[DFT-r2SCAN] Ni6GeB2 (space group Immm): unscreened free-electron (Drude) plasma energy = 2.96 eV, lowest of the three principal unscreened plasma energies = 2.84 eV, lowest bulk plasmon energy = 21.58 eV, plasmonic figure of merit −ε′/ε″ at 633 nm = 0.29, absorptance averaged over the solar spectrum in the opaque limit = 37 %, visible light transmittance of a 10 nm film = 26 %
[DFT-r2SCAN] Zr2PdSb (space group #11): unscreened free-electron (Drude) plasma energy = 2.83 eV, lowest of the three principal unscreened plasma energies = 2.22 eV, lowest bulk plasmon energy = 15.54 eV, absorptance averaged over the solar spectrum in the opaque limit = 49 %, visible light transmittance of a 10 nm film = 30 %, hyperbolic spectral bandwidth Δ(ħω) = 0.00 eV
[DFT-r2SCAN] YNi2Ga3 (space group #191): unscreened free-electron (Drude) plasma energy = 5.02 eV, lowest of the three principal unscreened plasma energies = 4.96 eV, lowest bulk plasmon energy = 14.92 eV, absorptance averaged over the solar spectrum in the opaque limit = 44 %, visible light transmittance of a 10 nm film = 31 %, hyperbolic spectral bandwidth Δ(ħω) = 0.00 eV
[DFT-r2SCAN] AgAu6Al (space group #123): unscreened free-electron (Drude) plasma energy = 7.67 eV, plasmonic figure of merit −ε′/ε″ at 633 nm = 1.5, absorptance averaged over the solar spectrum in the opaque limit = 22 %, visible light transmittance of a 10 nm film = 43 %, hyperbolic spectral bandwidth Δ(ħω) = 0.00 eV, ⟨ε2^inter⟩ (800–2500 nm) = 21
[DFT-r2SCAN] LiRh2Si (space group Fm-3m): unscreened free-electron (Drude) plasma energy = 6.72 eV, lowest bulk plasmon energy = 21.65 eV, plasmonic figure of merit −ε′/ε″ at 633 nm = 0.06, absorptance averaged over the solar spectrum in the opaque limit = 40 %, visible light transmittance of a 10 nm film = 30 %, ⟨ε2^inter⟩ (800–2500 nm) = 13
[DFT-r2SCAN] TiMn2Ga4 (space group #139): unscreened free-electron (Drude) plasma energy = 3.63 eV, lowest of the three principal unscreened plasma energies = 3.38 eV, lowest bulk plasmon energy = 16.07 eV, absorptance averaged over the solar spectrum in the opaque limit = 47 %, visible light transmittance of a 10 nm film = 23 %, hyperbolic spectral bandwidth Δ(ħω) = 0.00 eV
[r²SCAN+rVV10] Sn4SbSe3 (space group #139): unscreened free-electron (Drude) plasma energy = 3.52 eV, lowest of the three principal unscreened plasma energies = 2.64 eV, lowest bulk plasmon energy = 15.43 eV, plasmonic figure of merit −ε′/ε″ at 633 nm = 0.02, absorptance averaged over the solar spectrum in the opaque limit = 36 %, visible light transmittance of a 10 nm film = 12 %
[DFT-r2SCAN] RuPdAl2 (space group #123): unscreened free-electron (Drude) plasma energy = 5.34 eV, lowest of the three principal unscreened plasma energies = 4.41 eV, lowest bulk plasmon energy = 20.46 eV, plasmonic figure of merit −ε′/ε″ at 633 nm = 0.03, absorptance averaged over the solar spectrum in the opaque limit = 47 %, visible light transmittance of a 10 nm film = 33 %
[DFT-r2SCAN] La2RuAuIn (space group #11): unscreened free-electron (Drude) plasma energy = 2.68 eV, lowest of the three principal unscreened plasma energies = 2.56 eV, lowest bulk plasmon energy = 11.42 eV, plasmonic figure of merit −ε′/ε″ at 633 nm = 0.05, absorptance averaged over the solar spectrum in the opaque limit = 42 %, visible light transmittance of a 10 nm film = 22 %
[DFT-r2SCAN] Y3IrPt2In2Sn (space group #38): unscreened free-electron (Drude) plasma energy = 3.56 eV, lowest of the three principal unscreened plasma energies = 2.87 eV, lowest bulk plasmon energy = 14.49 eV, absorptance averaged over the solar spectrum in the opaque limit = 49 %, visible light transmittance of a 10 nm film = 26 %, hyperbolic spectral bandwidth Δ(ħω) = 0.00 eV
[DFT-r2SCAN] Sr2Pd5Ag12 (space group #166): unscreened free-electron (Drude) plasma energy = 4.52 eV, lowest of the three principal unscreened plasma energies = 4.14 eV, lowest bulk plasmon energy = 6.82 eV, plasmonic figure of merit −ε′/ε″ at 633 nm = 0.68, absorptance averaged over the solar spectrum in the opaque limit = 34 %, visible light transmittance of a 10 nm film = 39 %
[DFT-r2SCAN] Sc2Pd8Te (space group #123): unscreened free-electron (Drude) plasma energy = 3.15 eV, lowest of the three principal unscreened plasma energies = 2.96 eV, lowest bulk plasmon energy = 9.05 eV, absorptance averaged over the solar spectrum in the opaque limit = 42 %, visible light transmittance of a 10 nm film = 15 %, hyperbolic spectral bandwidth Δ(ħω) = 0.00 eV
[DFT-r2SCAN] LaYZnGa (space group #216): unscreened free-electron (Drude) plasma energy = 3.47 eV, lowest bulk plasmon energy = 12.57 eV, absorptance averaged over the solar spectrum in the opaque limit = 42 %, visible light transmittance of a 10 nm film = 19 %, ⟨ε2^inter⟩ (800–2500 nm) = 30
[DFT-r2SCAN] Ba3Ag3Al8 (space group #71): unscreened free-electron (Drude) plasma energy = 3.02 eV, lowest of the three principal unscreened plasma energies = 2.88 eV, lowest bulk plasmon energy = 10.39 eV, absorptance averaged over the solar spectrum in the opaque limit = 43 %, visible light transmittance of a 10 nm film = 21 %, hyperbolic spectral bandwidth Δ(ħω) = 0.00 eV
[DFT-r2SCAN] SrLa3Al8 (space group #156): unscreened free-electron (Drude) plasma energy = 3.17 eV, lowest of the three principal unscreened plasma energies = 3.11 eV, lowest bulk plasmon energy = 12.89 eV, plasmonic figure of merit −ε′/ε″ at 633 nm = 0.15, absorptance averaged over the solar spectrum in the opaque limit = 36 %, visible light transmittance of a 10 nm film = 17 %
[DFT-r2SCAN] Zr2AgAl (space group Pmmm): unscreened free-electron (Drude) plasma energy = 5.09 eV, lowest of the three principal unscreened plasma energies = 3.27 eV, lowest bulk plasmon energy = 14.63 eV, plasmonic figure of merit −ε′/ε″ at 633 nm = 0.19, absorptance averaged over the solar spectrum in the opaque limit = 40 %, visible light transmittance of a 10 nm film = 28 %
[DFT-r2SCAN] Ti5Sn3O (space group #193): unscreened free-electron (Drude) plasma energy = 2.38 eV, lowest of the three principal unscreened plasma energies = 1.72 eV, lowest bulk plasmon energy = 16.06 eV, absorptance averaged over the solar spectrum in the opaque limit = 47 %, visible light transmittance of a 10 nm film = 26 %, hyperbolic spectral bandwidth Δ(ħω) = 0.00 eV
[DFT-r2SCAN] ZrV2Al5 (space group #139): unscreened free-electron (Drude) plasma energy = 3.00 eV, lowest of the three principal unscreened plasma energies = 2.20 eV, lowest bulk plasmon energy = 17.04 eV, absorptance averaged over the solar spectrum in the opaque limit = 44 %, visible light transmittance of a 10 nm film = 21 %, hyperbolic spectral bandwidth Δ(ħω) = 0.00 eV
[DFT-r2SCAN] Hf3Re2Tl (space group #123): unscreened free-electron (Drude) plasma energy = 3.34 eV, lowest of the three principal unscreened plasma energies = 2.19 eV, lowest bulk plasmon energy = 19.42 eV, absorptance averaged over the solar spectrum in the opaque limit = 48 %, visible light transmittance of a 10 nm film = 16 %, hyperbolic spectral bandwidth Δ(ħω) = 0.07 eV
[DFT-r2SCAN] BaZn6Al2 (space group #123): unscreened free-electron (Drude) plasma energy = 5.51 eV, lowest of the three principal unscreened plasma energies = 3.60 eV, lowest bulk plasmon energy = 11.85 eV, plasmonic figure of merit −ε′/ε″ at 633 nm = 0.42, absorptance averaged over the solar spectrum in the opaque limit = 28 %, visible light transmittance of a 10 nm film = 15 %
[DFT-r2SCAN] V5Ge2As (space group #140): unscreened free-electron (Drude) plasma energy = 3.72 eV, lowest of the three principal unscreened plasma energies = 3.48 eV, lowest bulk plasmon energy = 20.65 eV, absorptance averaged over the solar spectrum in the opaque limit = 42 %, visible light transmittance of a 10 nm film = 22 %, hyperbolic spectral bandwidth Δ(ħω) = 0.00 eV
[DFT-r2SCAN] Ti4N (space group #221): unscreened free-electron (Drude) plasma energy = 2.81 eV, lowest bulk plasmon energy = 13.56 eV, absorptance averaged over the solar spectrum in the opaque limit = 45 %, visible light transmittance of a 10 nm film = 27 %, ⟨ε2^inter⟩ (800–2500 nm) = 37
[DFT-r2SCAN] HfVCAs (space group P63mc): unscreened free-electron (Drude) plasma energy = 2.45 eV, lowest of the three principal unscreened plasma energies = 2.33 eV, lowest bulk plasmon energy = 21.17 eV, absorptance averaged over the solar spectrum in the opaque limit = 46 %, visible light transmittance of a 10 nm film = 28 %, hyperbolic spectral bandwidth Δ(ħω) = 0.00 eV
[DFT-r2SCAN] NiCuGa6 (space group #65): unscreened free-electron (Drude) plasma energy = 7.02 eV, lowest of the three principal unscreened plasma energies = 5.36 eV, lowest bulk plasmon energy = 14.68 eV, plasmonic figure of merit −ε′/ε″ at 633 nm = 0.18, absorptance averaged over the solar spectrum in the opaque limit = 28 %, visible light transmittance of a 10 nm film = 11 %